Computed values

r2SCAN run on SrAgP (space group P63/mmc) finished: density = 5.38 g/cm³, energy above competing phases = -56 meV/atom, cohesive energy = 3.58 eV/atom